First-principles data

Q: What does ωB97M-V/SMD//B3LYP-D4 give for the aqueous cleavage of the Si-N bond of Si(OSiH3)2(OH)-NHSiH3 (a cluster model of silicon oxynitride) by H3PO4 (3 further explicit waters, etchant at 1 mol/L, associative path) (remark: this method missed its lab check; the change with temperature is unreliable; ωB97M-V's Si-N barriers are far below those from measured etch rates)?
A: The Gibbs energy barrier at 80 °C (largest rise from the reactants or any minimum reached first) is 51.3 kJ/mol, the log10 of the Eyring rate per bond in s⁻¹ (80 °C, 1 mol/L of etchant) is 5.3, the Gibbs energy barrier at 160 °C (largest rise from the reactants or any minimum reached first) is 68.0 kJ/mol and the log10 of the Eyring rate per bond in s⁻¹ (160 °C, 1 mol/L of etchant) is 4.8.

Task: estimate the ωB97M-V/SMD//B3LYP-D4 result for acid hydrolysis of the Si–N bond in the silicon nitride cluster model Si(OH)₃-NH₂ by H₃O⁺ in aqueous solution (4 further explicit waters, etchant at 1 mol/L, associative path) (remark: this method missed its lab check; the change with temperature is unreliable; ωB97M-V's Si-N barriers are far below those from measured etch rates).
Answer: Gibbs energy barrier at 80 °C (largest rise from the reactants or any minimum reached first) 28.8 kJ/mol, log10 of the Eyring rate per bond in s⁻¹ (80 °C, 1 mol/L of etchant) 8.6, Gibbs energy barrier at 160 °C (largest rise from the reactants or any minimum reached first) 32.4 kJ/mol and log10 of the Eyring rate per bond in s⁻¹ (160 °C, 1 mol/L of etchant) 9.0

Task: estimate the ωB97M-V/SMD//B3LYP-D4 result for the oxidation of the Ge–Ge bond in the germanium cluster model Ge(GeH₃)F₂–GeH₃ by HO₂⁻ in aqueous solution (3 further explicit waters, etchant at 1 mol/L, multistep oxidation) (remark: this method missed its lab check; the change with temperature is unreliable; probably too high, as this functional overestimates saddles with a long O-O bond; ωB97M-V's barriers for Ge and SiGe are far above those from measured etch rates).
Answer: Gibbs energy barrier at 80 °C (largest rise from the reactants or any minimum reached first, even off the path) 87.4 kJ/mol and log10 of the Eyring rate per bond in s⁻¹ (80 °C, 1 mol/L of etchant) -0.1

Q: What does ωB97M-V/SMD//B3LYP-D4 give for the wet-etch step in which aqueous OH⁻ breaks the SiF-Si dimer backbond of the H-capped Si9 cage cut from Si(100) (3 further explicit waters, etchant at 1 mol/L, associative path) (remark: this method missed its lab check; the change with temperature is unreliable)?
A: The Gibbs energy barrier at 80 °C (largest rise from the reactants or any minimum reached first) is 49.0 kJ/mol and the log10 of the Eyring rate per bond in s⁻¹ (80 °C, 1 mol/L of etchant) is 5.6.

Task: estimate the ωB97M-V/SMD//B3LYP-D4 result for the breaking of the silicon–silicon bond in Si(GeH₃)(SiH₃)(OH)-SiH₃ (a molecular model of SiGe) by the F⁻ ion in water (3 further explicit waters, etchant at 1 mol/L, associative path) (remark: this method missed its lab check; the change with temperature is unreliable).
Answer: Gibbs energy barrier at 80 °C (largest rise from the reactants or any minimum reached first) 76.2 kJ/mol and log10 of the Eyring rate per bond in s⁻¹ (80 °C, 1 mol/L of etchant) 1.6

Task: estimate the ωB97M-V/SMD//B3LYP-D4 result for aqueous Ga-P scission with OH⁻ as the etching species (Ga(OH)₂(H₂O)-PH₂ cluster for GaP) (3 further explicit waters, etchant at 1 mol/L, hydrolysis) (remark: this method missed its lab check; the change with temperature is unreliable; the metal has fewer neighbors than in many solids, so may react far more easily than its film; the metal may hold too few waters; ωB97M-V's barriers on metals are below measured ones).
Answer: Gibbs energy barrier at 80 °C (largest rise from the reactants or any minimum reached first) 89.0 kJ/mol and log10 of the Eyring rate per bond in s⁻¹ (80 °C, 1 mol/L of etchant) -0.3

Task: estimate the ωB97M-V/SMD//B3LYP-D4 result for the cleavage of the Si–O bond in the Al silicate model cluster Si(OH)₃-OAl(OH)₂(H₂O) by aqueous H₃PO₄ (3 further explicit waters, etchant at 1 mol/L, associative path) (remark: this method missed its lab check; the change with temperature is unreliable; the metal has fewer neighbors than in many solids, so may react far more easily than its film; the metal may hold too few waters; forms with a further bridge, which can be much lower, were left out).
Answer: Gibbs energy barrier at 80 °C (largest rise from the reactants or any minimum reached first) 61.4 kJ/mol, log10 of the Eyring rate per bond in s⁻¹ (80 °C, 1 mol/L of etchant) 3.8, Gibbs energy barrier at 160 °C (largest rise from the reactants or any minimum reached first) 81.1 kJ/mol and log10 of the Eyring rate per bond in s⁻¹ (160 °C, 1 mol/L of etchant) 3.2

Task: estimate the ωB97M-V/SMD//B3LYP-D4 result for aqueous Si-N bond scission in Si(OH)₃-NH₂ (a cluster representing silicon nitride) by HF in the presence of H₃O⁺ (3 further explicit waters, etchant at 1 mol/L, its parts already together, associative path) (remark: this method missed its lab check; the change with temperature is unreliable; ωB97M-V's Si-N barriers are far below those from measured etch rates).
Answer: Gibbs energy barrier at 80 °C (largest rise from the reactants or any minimum reached first) 23.5 kJ/mol and log10 of the Eyring rate per bond in s⁻¹ (80 °C, 1 mol/L of preassociated etchant) 9.4

Task: estimate the ωB97M-V/SMD//B3LYP-D4 result for the aqueous cleavage of the Ge-F bond of [GeF5-F]²⁻ by acid hydrolysis with H3O⁺ (3 further explicit waters, etchant at 1 mol/L, dissociative path) (remark: this method missed its lab check; the change with temperature is unreliable).
Answer: Gibbs energy barrier at 80 °C (largest rise from the reactants or any minimum reached first) 77.7 kJ/mol, log10 of the Eyring rate per bond in s⁻¹ (80 °C, 1 mol/L of etchant) 1.4, Gibbs energy barrier at 160 °C (largest rise from the reactants or any minimum reached first) 92.8 kJ/mol and log10 of the Eyring rate per bond in s⁻¹ (160 °C, 1 mol/L of etchant) 1.8

Task: estimate the ωB97M-V/SMD//B3LYP-D4 result for Si–O bond scission in Si(OH)₃-OSi(OH)F₂, a molecular model of SiO₂, via acidic hydrolysis with H₃O⁺ in water (3 further explicit waters, etchant at 1 mol/L, associative path) (remark: this method missed its lab check; the change with temperature is unreliable; probably too high, as the hydronium must stay beside the bond).
Answer: Gibbs energy barrier at 80 °C (largest rise from the reactants or any minimum reached first) 96.8 kJ/mol, log10 of the Eyring rate per bond in s⁻¹ (80 °C, 1 mol/L of etchant) -1.4, Gibbs energy barrier at 160 °C (largest rise from the reactants or any minimum reached first) 112.5 kJ/mol and log10 of the Eyring rate per bond in s⁻¹ (160 °C, 1 mol/L of etchant) -0.6

Q: What does ωB97M-V/SMD//B3LYP-D4 give for F⁻-mediated splitting of Si(CH₃)(NH₂)₂-NHSiH₃ (SiCN model cluster) at its Si–N bond under aqueous conditions (3 further explicit waters, etchant at 1 mol/L, associative path) (remark: this method missed its lab check; the change with temperature is unreliable; ωB97M-V's Si-N barriers are far below those from measured etch rates)?
A: The Gibbs energy barrier at 80 °C (largest rise from the reactants or any minimum reached first) is 104.6 kJ/mol and the log10 of the Eyring rate per bond in s⁻¹ (80 °C, 1 mol/L of etchant) is -2.6.

Q: What does ωB97M-V/SMD//B3LYP-D4 give for HF-induced splitting of Si(OSiH₃)₂Cl-OSiH₃ (SiO₂ model cluster) at its Si–O bond with H₃O⁺ as co-reactant under aqueous conditions (3 further explicit waters, etchant at 1 mol/L, its parts already together, associative path) (remark: this method missed its lab check; the change with temperature is unreliable)?
A: The Gibbs energy barrier at 80 °C (largest rise from the reactants or any minimum reached first) is 81.1 kJ/mol and the log10 of the Eyring rate per bond in s⁻¹ (80 °C, 1 mol/L of preassociated etchant) is 0.9.

Task: estimate the ωB97M-V/SMD//B3LYP-D4 result for the aqueous cleavage of the Si-O bond of Si(OH)F2-OH by H3PO4 (3 further explicit waters, etchant at 1 mol/L, associative path) (remark: this method missed its lab check; the change with temperature is unreliable).
Answer: Gibbs energy barrier at 80 °C (largest rise from the reactants or any minimum reached first) 45.3 kJ/mol, log10 of the Eyring rate per bond in s⁻¹ (80 °C, 1 mol/L of etchant) 6.2, Gibbs energy barrier at 160 °C (largest rise from the reactants or any minimum reached first) 62.1 kJ/mol and log10 of the Eyring rate per bond in s⁻¹ (160 °C, 1 mol/L of etchant) 5.5

Q: What does ωB97M-V/SMD//B3LYP-D4 give for the aqueous cleavage of the Si-Si bond of Si(GeH3)2(OH)-SiH3 (a cluster model of SiGe) by HF (3 further explicit waters, etchant at 1 mol/L, associative path) (remark: this method missed its lab check; the change with temperature is unreliable)?
A: The Gibbs energy barrier at 80 °C (largest rise from the reactants or any minimum reached first) is 104.0 kJ/mol and the log10 of the Eyring rate per bond in s⁻¹ (80 °C, 1 mol/L of etchant) is -2.5.

Task: estimate the ωB97M-V/SMD//B3LYP-D4 result for the H₃PO₄-assisted Si(NHSiH₃)(NH₂)₂-NHSiH₃ + H2O reaction (aqueous Si–N cleavage, silicon nitride cluster model) (3 further explicit waters, etchant at 1 mol/L, associative path) (remark: this method missed its lab check; the change with temperature is unreliable; probably overstates the barrier, as another protonated group would leave first; ωB97M-V's Si-N barriers are far below those from measured etch rates).
Answer: Gibbs energy barrier at 80 °C (largest rise from the reactants or any minimum reached first) 36.4 kJ/mol, log10 of the Eyring rate per bond in s⁻¹ (80 °C, 1 mol/L of etchant) 7.5, Gibbs energy barrier at 160 °C (largest rise from the reactants or any minimum reached first) 45.3 kJ/mol and log10 of the Eyring rate per bond in s⁻¹ (160 °C, 1 mol/L of etchant) 7.5

Task: estimate the ωB97M-V/SMD//B3LYP-D4 result for the aqueous cleavage of the Si-O bond of Si(CH3)2(OSi(CH3)3)-OSi(CH3)3 by acid hydrolysis with H3O⁺ (3 further explicit waters, etchant at 1 mol/L, direct path with no adduct) (remark: this method missed its lab check; the change with temperature is unreliable; the vibrations don't confirm a saddle; probably too high, as the hydronium must stay beside the bond).
Answer: Gibbs energy barrier at 80 °C (largest rise from the reactants or any minimum reached first) 98.4 kJ/mol, log10 of the Eyring rate per bond in s⁻¹ (80 °C, 1 mol/L of etchant) -1.7, Gibbs energy barrier at 160 °C (largest rise from the reactants or any minimum reached first) 114.0 kJ/mol and log10 of the Eyring rate per bond in s⁻¹ (160 °C, 1 mol/L of etchant) -0.8

Task: estimate the ωB97M-V/SMD//B3LYP-D4 result for the breaking of the Si–O bond by aqueous HF in a Si(NHSiH₃)₂(OH)-OSiH₃ cluster representing silicon oxynitride (3 further explicit waters, etchant at 1 mol/L, associative path) (remark: this method missed its lab check; the change with temperature is unreliable).
Answer: Gibbs energy barrier at 80 °C (largest rise from the reactants or any minimum reached first) 64.0 kJ/mol and log10 of the Eyring rate per bond in s⁻¹ (80 °C, 1 mol/L of etchant) 3.4

Q: What does ωB97M-V/SMD//B3LYP-D4 give for the reaction of aqueous HF₂⁻ with SiH(SiH₃)₂-Br (a cluster model of Si after halogen etching) that breaks the Si-Br bond (3 further explicit waters, etchant at 1 mol/L, associative path) (remark: this method missed its lab check; the change with temperature is unreliable)?
A: The Gibbs energy barrier at 80 °C (largest rise from the reactants or any minimum reached first) is 68.0 kJ/mol and the log10 of the Eyring rate per bond in s⁻¹ (80 °C, 1 mol/L of etchant) is 2.8.

Q: What does ωB97M-V/SMD//B3LYP-D4 give for H₃PO₄-induced splitting of Si(OH)F₂-OSiH₃ (SiO₂ model cluster) at its Si–O bond with H₃O⁺ as co-reactant under aqueous conditions (3 further explicit waters, etchant at 1 mol/L, its parts already together, associative path) (remark: this method missed its lab check; the change with temperature is unreliable)?
A: The Gibbs energy barrier at 80 °C (largest rise from the reactants or any minimum reached first) is 66.8 kJ/mol, the log10 of the Eyring rate per bond in s⁻¹ (80 °C, 1 mol/L of preassociated etchant) is 3.0, the Gibbs energy barrier at 160 °C (largest rise from the reactants or any minimum reached first) is 82.6 kJ/mol and the log10 of the Eyring rate per bond in s⁻¹ (160 °C, 1 mol/L of preassociated etchant) is 3.0.

Task: estimate the ωB97M-V/SMD//B3LYP-D4 result for the aqueous cleavage of the Si-C bond of SiF3-CH(SiH3)2 (a cluster model of SiC or SiCO) by water (3 further explicit waters, in pure water, associative path) (remark: this method missed its lab check; the change with temperature is unreliable).
Answer: Gibbs energy barrier at 80 °C (largest rise from the reactants or any minimum reached first) 153.0 kJ/mol, log10 of the Eyring rate per bond in s⁻¹ (80 °C, in pure water) -9.8, Gibbs energy barrier at 160 °C (largest rise from the reactants or any minimum reached first) 166.6 kJ/mol and log10 of the Eyring rate per bond in s⁻¹ (160 °C, in pure water) -7.1

Q: What does ωB97M-V/SMD//B3LYP-D4 give for the aqueous cleavage of the Si-O bond of Si(OH)2-O in the ring Si(OH)2O(SiH2O) (a cluster model of strained SiO2) by acid hydrolysis with H3O⁺ (3 further explicit waters, etchant at 1 mol/L, associative path) (remark: this method missed its lab check; the change with temperature is unreliable; probably too high, as the hydronium must stay beside the bond)?
A: The Gibbs energy barrier at 80 °C (largest rise from the reactants or any minimum reached first) is 61.7 kJ/mol, the log10 of the Eyring rate per bond in s⁻¹ (80 °C, 1 mol/L of etchant) is 3.7, the Gibbs energy barrier at 160 °C (largest rise from the reactants or any minimum reached first) is 78.8 kJ/mol and the log10 of the Eyring rate per bond in s⁻¹ (160 °C, 1 mol/L of etchant) is 3.5.

Task: estimate the ωB97M-V/SMD//B3LYP-D4 result for the aqueous wet-etch step in which HF breaks the Ge-H bond of Ge(GeH₃)(OH)₂-H (a cluster model for germanium) (3 further explicit waters, etchant at 1 mol/L, associative path) (remark: this method missed its lab check; the change with temperature is unreliable; ωB97M-V's barriers for Ge and SiGe are far above those from measured etch rates).
Answer: Gibbs energy barrier at 80 °C (largest rise from the reactants or any minimum reached first) 129.8 kJ/mol and log10 of the Eyring rate per bond in s⁻¹ (80 °C, 1 mol/L of etchant) -6.3

Q: What does ωB97M-V/SMD//B3LYP-D4 give for the aqueous cleavage of the Ge-H bond of Ge(SiH3)2(OH)-H (a cluster model of SiGe) by HF2⁻ (3 further explicit waters, etchant at 1 mol/L, direct path with no adduct) (remark: this method missed its lab check; the change with temperature is unreliable; ωB97M-V's barriers for Ge and SiGe are far above those from measured etch rates)?
A: The Gibbs energy barrier at 80 °C (largest rise from the reactants or any minimum reached first) is 119.0 kJ/mol and the log10 of the Eyring rate per bond in s⁻¹ (80 °C, 1 mol/L of etchant) is -4.7.

Q: What does ωB97M-V/SMD//B3LYP-D4 give for the cleavage of the Si–N bond in the silicon nitride model cluster Si(NH₂)₃-N(SiH₃)₂ by aqueous HF₂⁻ in the presence of NH₄⁺ (3 further explicit waters, etchant at 1 mol/L, its parts already together, associative path) (remark: this method missed its lab check; the change with temperature is unreliable; probably overstates the barrier, as another protonated group would leave first; a lower path may exist; ωB97M-V's Si-N barriers are far below those from measured etch rates)?
A: The Gibbs energy barrier at 80 °C (largest rise from the reactants or any minimum reached first, even off the path) is 102.8 kJ/mol and the log10 of the Eyring rate per bond in s⁻¹ (80 °C, 1 mol/L of preassociated etchant) is -2.3.